Simulation summary

* AlLuO3 perovskite, n-type carriers: r2SCAN + spin-orbit coupling largest ratio of power factor to scattering time at 300 K 8.6 ×10¹⁰ W/(m K² s), largest ratio of power factor to scattering time at 600 K 21 ×10¹⁰ W/(m K² s), largest ratio of power factor to scattering time at 900 K 33 ×10¹⁰ W/(m K² s)
* CaGa4O8Sr in Imm2, no. 44: r2SCAN cV(298 K) 0.500 J g⁻¹ K⁻¹